r2SCAN with HSE06 band edges predicts that Co$_{Ta}$ in triclinic Bi$_{7}$O$_{18}$Ta$_{3}$ [P1, No. 1] (1a site at (0.19, 0.84, 0.19)) (remark: further charges may be stable) has a 0–0 transition energy for electron capture starting from charge state -1 of 2.75 eV, a reorganization energy for electron capture by the q = -1 defect of 0.54 eV, an average vibrational quantum for electron capture by a centre of charge -1 of 69 meV, a lower bound on the electron–phonon coupling strength (Huang–Rhys S) for electron capture at defect charge -1 of 7.8, a classical barrier height E$_{b}$ for radiationless electron capture at defect charge -1 of 2.27 eV and an emission maximum assuming radiative electron capture by a center of charge -1 of 2.21 eV. r2SCAN predicts that the (100) surface of Ba6Fe8S15 [I4/m] (ending in half a plane of Ba over 2 S) has a mean of the two principal surface stresses (tension positive) of -0.2 N/m. r2SCAN+rVV10 gives a hexagonal MoSe$_{4}$W(0001) slab [P-6m2, No. 187] (Se termination above Mo and, on the other side, Se termination above W) a surface energy γ̄ (mean of top and bottom surfaces) of 0.19 J m⁻², a cleavage energy of 24.1 meV Å⁻² and an average isotropic surface stress (positive = tensile) of 0.1 N/m. r2SCAN predicts that a tetragonal Cd$_{2}$GeP$_{4}$Si(001) slab [I-4, No. 82] (a half-occupied layer of P termination above CdSi, from the bulk band edges) has an ionization potential (IP) of 5.75 eV. r2SCAN with HSE06 band edges predicts that substitutional vanadium on the Mg site in tetragonal Ga$_{2}$MgN$_{4}$Si [I-42m, No. 121] has a 300 K emission peak width (FWHM) for capture of a CBM electron by the +2 charge state of 0.55 eV. HSE06 predicts that Nb$_{U}$ in monoclinic Ba$_{2}$CaO$_{6}$U [C2/m, No. 12] has a transition level ε(+/−) measured from the VBM of 1.08 eV and a transition level ε(+/−) measured down from the CBM of 3.03 eV. r2SCAN gives a D019 Co$_{3}$W(10-11) slab (WCo termination above 2 Co) an E$_{vac}$ − E$_{F}$ of 4.29 eV. r2SCAN gives a tetragonal Ag$_{2}$BeS$_{4}$Sn(100) slab [I-4, No. 82] (S termination above S, from the bulk band edges) an ionization potential (IP) of 6.77 eV. r2SCAN gives the (211) surface of Mg13Al14 [Im-3m] (ending in Al over Mg2Al2) an E$_{vac}$ − E$_{F}$ of 3.78 eV. r2SCAN predicts that neutral Vac$_{P}$ in hexagonal MnPRh [P-62m, No. 189] (under P-rich growth conditions, 1a site at x = 0, y = 0, z = 0) has a formation energy before geometry optimization of 2.32 eV and a total moment difference (final − initial) of 1 μB. r2SCAN with HSE06 band edges gives Ge$_{Sb}$ in trigonal CsO$_{8}$P$_{2}$Sb [P-3, No. 147] (remark: further charges may be stable) a transition level ε(0/−) measured from the VBM of 2.12 eV and a transition level ε(0/−) measured down from the CBM of 3.12 eV. r2SCAN+rVV10 gives a trigonal Ge$_{2}$Sb$_{2}$Se$_{5}$(01-13) slab [P-3m1, No. 164] (GeSbSe$_{2}$ termination above Se, from the bulk band edges) an electron affinity χ of 4.11 eV. r2SCAN+rVV10 with HSE06 band edges gives N on O's site in WOF4 [I4] (remark: further charges may be stable) a transition level ε(3+/+) measured from the VBM of 1.75 eV, a transition level ε(3+/+) measured down from the CBM of 4.53 eV, a transition level ε(0/−) measured from the VBM of 3.73 eV and a transition level ε(0/−) measured down from the CBM of 2.55 eV. r2SCAN with HSE06 band edges gives Ta vacancy in Sr2InTaO6 [C2/m] (in the growth that favours it most) (remark: further charges may be stable) a formation energy (E$_{F}$ = E$_{g}$/2) of 3.47 eV. r2SCAN predicts that Rh as a dilute alloying solute in rock-salt titanium nitride [Fm-3m, No. 225] (remark: it replaces Ti; with a chemical potential of -2.86 eV for the replaced atom) has a solution energy referenced to the solute's elemental chemical potential of 3.02 eV. HSE06 predicts that O interstitial migration in 3C-silicon carbide (neutral) (remark: r2SCAN's barrier changed by +0.33 eV from the smaller supercell to the larger, so it may not be converged in the cell's size) has a barrier to long-range migration in three dimensions of 3.14 eV. r2SCAN with HSE06 band edges predicts that interstitial O in B-Ta2O5 [C2/c] has a transition level ε(2+/0) measured from the VBM of 1.31 eV, a transition level ε(2+/0) measured down from the CBM of 3.38 eV, a transition level ε(0/2−) measured from the VBM of 2.60 eV and a transition level ε(0/2−) measured down from the CBM of 2.10 eV. r2SCAN with HSE06 band edges predicts that Vac$_{O}$ in monoclinic hafnium pyroarsenate [P2$_{1}$/c, No. 14] (Wyckoff 4e, x = 0.46, y = 0.07, z = 0.36) (remark: further charges may be stable) has a 0–0 transition energy for electron capture starting from charge state +2 of 3.85 eV, a reorganization energy for electron capture by the q = +2 defect of 2.70 eV, an average vibrational quantum for electron capture by a centre of charge +2 of 39 meV, a classical barrier height E$_{b}$ for radiationless electron capture at defect charge +2 of 0.12 eV, an emission maximum assuming radiative electron capture by a center of charge +2 of 1.15 eV and a 300 K emission peak width (FWHM) for capture of a CBM electron by the +2 charge state of 0.96 eV. HSE06 gives H$_{i}$ in monoclinic La$_{2}$MgO$_{6}$Pt [P2$_{1}$/c, No. 14] a transition level ε(+/−) measured from the VBM of 2.35 eV and a transition level ε(+/−) measured down from the CBM of 1.55 eV. r2SCAN predicts that a monoclinic lithium hexatitanate(110) slab [C2/m, No. 12] (O termination above O and TiO) has a calculated E$_{g}$(surface) of 3.14 eV. HSE06 gives the (001) surface of RuAsTe [P21/c] (ending in Te over As, from the bulk band edges) an electron affinity χ of 3.74 eV. r2SCAN+U predicts that a nickel orthoborate kotoite(001) slab (Ni termination above 2 O) has a specific surface energy of 1.28 J m⁻². HSE06 gives a cubic thorium pyrophosphate(210) slab [Pa-3, No. 205] (a half-occupied layer of ThO termination above O, from the bulk band edges) an electron affinity χ of 1.28 eV. r2SCAN gives the (114) surface of CuGa3P2Se2 [P-4m2] (ending in CuGa3P2Se2 over CuGa3P2Se2, from the bulk band edges) an electron affinity χ of 4.04 eV. r2SCAN with HSE06 band edges predicts that Mg$_{Ga}$ in orthorhombic Ca$_{5}$Ga$_{6}$O$_{14}$ [Cmc2$_{1}$, No. 36] (8b (0.24 0.1 0.27), allowed μ$_{i}$ giving the lowest defect E$_{form}$) has a charge-state +2 formation energy (E$_{F}$ at the VB maximum) of 1.69 eV, a charge-state 0 formation energy (E$_{F}$ at the VB maximum) of 1.72 eV and a charge-state -1 formation energy (E$_{F}$ at the VB maximum) of 3.23 eV. r2SCAN with HSE06 band edges predicts that Si$_{Al}$ in monoclinic Al$_{7}$N$_{8}$Sc [Cm, No. 8] (4b (0.25 0.25 0.5), allowed μ$_{i}$ giving the lowest defect E$_{form}$) (remark: further charges may be stable) has a charge-state +1 formation energy (E$_{F}$ at the VB maximum) of -3.22 eV and a charge-state -1 formation energy (E$_{F}$ at the VB maximum) of 7.29 eV. r2SCAN predicts that Al as a dilute alloying solute in tetragonal dimolybdenum nitride [I4$_{1}$/amd, No. 141] (remark: it replaces Mo; with a chemical potential of 0.0 eV for the replaced atom) has a solution energy referenced to the solute's elemental chemical potential of -0.43 eV. HSE06 predicts that the Zn$_{Ga}$-Vac$_{O}$ associate in monoclinic gallium(III) oxide (remark: shallow levels aren't counted) has a highest stable charge state of 1 e and a minimum stable charge of -1 e. r2SCAN with HSE06 band edges gives Vac$_{P}$ in 3C-gallium phosphide (remark: further charges may be stable) a ZPL position for hole capture by a center of charge 0 of 1.19 eV, a Franck–Condon relaxation energy on hole trapping by the 0 charge state of 0.39 eV, an average phonon energy for hole capture in charge state 0 of 20 meV, a Huang–Rhys factor S (lower bound, hole capture, q = 0) of 19.4, a classical barrier height E$_{b}$ for nonradiative h⁺ capture at q = 0 of 0.41 eV and a luminescence band maximum for radiative capture of a hole by the defect with charge 0 of 0.80 eV. r2SCAN gives an orthorhombic Au$_{2}$P$_{4}$Sr(013) slab [Fddd, No. 70] (P termination above P and SrAu$_{2}$, from the bulk band edges) an ionization potential (IP) of 4.29 eV. r2SCAN+rVV10 gives triclinic AgI$_{2}$ [P-1, No. 2] a NN Ag–I separation of 2.82 angstrom. PBE0 predicts that Cl on O's site next to a vacancy of Zr in monoclinic ZrO2 [P21/c] (remark: Cl_O–v_Zr(+1) can rearrange into a lower defect; the host may rearrange around Cl_O–v_Zr(+1); Cl_O–v_Zr can rearrange into a lower defect; the host may rearrange around v_Zr(0); v_Zr can rearrange into a lower defect) has a binding energy of the complex (positive means attraction) for Cl$_{O}^{+}$ + Vac$_{Zr}^{0}$ ⇌ (Cl$_{O}$-Vac$_{Zr}$)$^{+}$ of 2.00 eV.